LiAcZr2N4 (Cmcm) by r2SCAN -> CBM effective mass 0.38 m_e
Ni3Cu2Al3 (P-1) by r2SCAN -> worst-axis ρ0λ 14.8 ×10⁻¹⁶ Ω m²